First-principles data

According to RPBE-D3(0) on r2SCAN+rVV10 geometries, one CO molecule on free-standing monolayer H-phase MoS2 with a seven-atom vacancy of one Mo and its six S neighbours (chemisorbed) (remark: one such state, which may not be the lowest) has a magnitude of the strongest oppositely oriented atomic moment, PAW-sphere integration of 0.37 μ_B and a magnitude of the largest atomic moment in its PAW sphere of 0.43 μ_B. According to r2SCAN+rVV10, one Ar atom on free-standing pristine monolayer 1H-WSe2 (in its well within the opening) (remark: bonds of the sheet break open; new bonds form within the sheet) has a magnitude of the strongest oppositely oriented atomic moment, PAW-sphere integration of 0.40 μ_B and a magnitude of the largest atomic moment in its PAW sphere of 0.40 μ_B. According to r2SCAN+rVV10, one phosphorus atom on free-standing monolayer hexagonal BN with a four-atom pore made by removing one N and its three neighbours (as landed) (remark: bonds of the sheet break open) has a magnitude of the strongest oppositely oriented atomic moment, PAW-sphere integration of 0.53 μ_B and a magnitude of the largest atomic moment in its PAW sphere of 0.56 μ_B.